Computed values

formula & functional & remark & work of cleaving the perfect crystal on the boundary's planes [J/m²] \\
\hline
Σ3 (774)/(558) ATGB with a [1-10] tilt axis in bcc-Nb & r²SCAN & not checked against measurements & 5.04 \\
Σ3 (11-1)/(-1-15)[1-10] asymmetric tilt grain boundary in fcc Ag & r²SCAN & not checked against measurements & 2.02 \\